DFT results

monoclinic CuAg (#12), (001)-oriented surface, t_film = 8.6 Å
functional: r2SCAN
mean distance to the nearest neighbour: 2.571 Å
distance between the film's outermost nuclei: 7.031 Å
shortest distance between two atoms: 2.478 Å

orthorhombic iron(III) oxychloride (FeOCl) (#59), two-dimensional crystal, 2-layer stack
functional: rVV10
remark: not the ground state
mean distance to the nearest neighbour: 2.062 Å
height between the outermost atoms: 13.04 Å
mean spacing of the layers: 7.806 Å

awaruite (FeNi₃), (111)-oriented surface, t_film = 6.1 Å
functional: PBE
mean distance to the nearest neighbour: 2.472 Å
distance between the film's outermost nuclei: 4.039 Å
shortest distance between two atoms: 2.466 Å

hexagonal indium(II) telluride (InTe) (#194), two-dimensional crystal, 2-layer stack
functional: PBE+D3(BJ)
mean distance to the nearest neighbour: 2.825 Å
height between the outermost atoms: 14.40 Å
mean spacing of the layers: 8.794 Å